DFT results

| Formula | Space group | Theory | Result |
|---|---|---|---|
| barium zinc aluminum silicide (BaZnAlSi2) | I-4m2, no. 119 | r2SCAN meta-GGA | absorption of a small sphere in water (400 to 700 nm) 11 μm²/μm³; absorption of a small sphere in water (700 to 1350 nm) 5.6 μm²/μm³ |
| intermetallic La3RhAg | Pnma, no. 62 | r2SCAN meta-GGA | mean Bader charge (La) 1.12 e; mean Bader charge (Rh) -1.87 e; mean Bader charge (Ag) -1.49 e |
| intermetallic Rh2AuGa2 | P4/mbm, no. 127 | r2SCAN meta-GGA | permittivity at 633 nm (ε1) -6.8; permittivity at 633 nm (ε2) 13 |
| Nb5VMo6 | Immm | r2SCAN meta-GGA | mean Bader charge (Nb) 0.56 e; mean Bader charge (V) 0.68 e; mean Bader charge (Mo) -0.58 e |